First-principles data

BaLa2MnS5 [#140], neutral V_{S}, site 4c at 0 0 0, S-rich by DFT (r2SCAN) => energy of formation 3.59 eV